According to HSE06 on r²SCAN geometries, an O atom (bonded to 2 Ga and 1 Zn; to 2 Ga and 2 Zn without the defect; 3.65 Å from the defect) at an O vacancy holding two H (charge +2; as one H on metal and a hydroxyl; the missing O was bonded to 3 Ga; nearest metals Ga at 1.6 Å, Ga at 2.1 Å, Ga at 2.7 Å, Ga at 2.9 Å and In at 3.4 Å) in amorphous InGaZnO4 (cooled at 3 K/ps) (remark: such values missed their lab check; a learned potential made the glass; includes a lasting rearrangement of the glass) has a quadrupole coupling C_Q of ¹⁷O of 5.94 MHz.